Calculated properties

OH-terminated amorphous InGaZnO4 (6.9 OH nm⁻²), surface Ga atom (bonded to 5 O; 4.4 Å below the adsorbate-free surface's top heavy atom) beside the adsorbed product of the step O-AlMeCl* + H2O → O-AlCl(OH)* + CH4 (earlier: AlMe2Cl monomer binds at O-H and loses Me as CH4), surface coverage 0.86 nm⁻² by HSE06 ΔSCF on r²SCAN+rVV10 geometries (remark: its lab check passed, but had no case like this; one small patch, and a learned potential made the glass; the surface is metastable, as it has a lower form; the product may have lower forms) → Ga 2p3/2 binding energy shift relative to the substrate peak 0.29 eV
beta-Ga2O3 (010) (clean surface), surface Ga atom (bonded to 3 O, and to C of the adsorbate; 0.1 Å below the adsorbate-free surface's top heavy atom) beside reacted hexafluoroacetylacetone (enol) (split into C5HF6O2 (on Ga and O) and H (on O)), surface coverage 0.73 nm⁻² by r²SCAN ΔSCF on r²SCAN+rVV10 geometries (remark: its lab check passed, but had no case like this; the surface is metastable, as it has a lower form; other products may be lower) → Ga 2p3/2 binding energy shift relative to the substrate peak 0.32 eV, initial-state term of ΔE_B(Ga 2p3/2) relative to the substrate line 0.61 eV, core-hole screening contribution to the Ga 2p3/2 BE shift relative to the substrate signal -0.29 eV
bare GaN(10-10), surface Ga atom (bonded to 3 N, and to N of the adsorbate; 0.1 Å below the adsorbate-free surface's top heavy atom) beside intact adsorbed aniline, coverage 1.01 per nm² by r²SCAN ΔSCF on r²SCAN+rVV10 geometries (remark: its lab check passed, but had no case like this) → Ga 2p3/2 binding energy shift relative to the substrate peak 0.33 eV, initial-state term of ΔE_B(Ga 2p3/2) relative to the substrate line 0.23 eV, core-hole screening contribution to the Ga 2p3/2 BE shift relative to the substrate signal 0.10 eV